Computed values

At the PBEsol+DMFT level, a (001) film of Fe4Zn3 (about 10 Å thick ({100} on the underlying cubic axes)) shows a calculated E_gap of 0.00 eV.
According to BLYP, hexagonal LaH3O3(0001) surface (film thickness 5.7 Å) has a calculated E_gap of 4.33 eV.
According to TPSS, HRhS2 [Pmn2_1] has a calculated E_gap of 0.52 eV.
At the PBE0 level, Rb2LiSb [Cmcm] shows a calculated E_gap of 1.89 eV.